{"formula": "a Ge vacancy near the interface of GeO2 on Ge(001)", "case": "0.9 Å into the Ge from interface 1, at a site bonded to 2 Ge + 2 O", "xc": "HISS", "remark": "one site in one model; shallow levels aren't counted; the defect moves or rebonds away from this site; includes a wider rearrangement of the stack", "stable charge across the gap of Ge [e]": 0.00}